B2 Ba1 O7 Sb2 [R32] was studied in DFT-r2SCAN, where its ε_elec from r2SCAN equals 4.02. Within DFT-r2SCAN, Na3 Nb1 O4 [P2/c] is found to have an ε_elec from r2SCAN of 3.32. Within DFT-r2SCAN, I1 Nb1 O2 [Ama2] is found to have an ε_elec from r2SCAN of 6.29. PbGe4Te5 [R3m] was studied in DFT-r2SCAN, where its ε_elec from r2SCAN equals 34.97. Al1 As1 Be1 Te1 [P3m1] was studied in DFT-r2SCAN, where its ε_elec from r2SCAN equals 7.60. Within DFT-r2SCAN, Cl4 K1 Mg1 Rb1 [Pnma] is found to have an ε_elec from r2SCAN of 2.07. Within DFT-r2SCAN, I8 Rb6 Sn1 [R-3] is found to have an ε_elec from r2SCAN of 3.26. Nb1 O4 Sc1 [I4_1md] was studied in DFT-r2SCAN, where its ε_elec from r2SCAN equals 5.20. Within DFT-r2SCAN, Ba1 O9 Ti4 [Pmmn] is found to have an ε_elec from r2SCAN of 5.21.